First-principles data

1. Mg2BeHgZn2Te4S2 [P1]: HSE06 hybrid DFT (remark: doubtful: it includes the strain energy of another functional's geometry) energy of mixing from Mg2BeHgZn2Te6 and Mg2BeHgZn2S6 in the C2 structure 13.96 meV/atom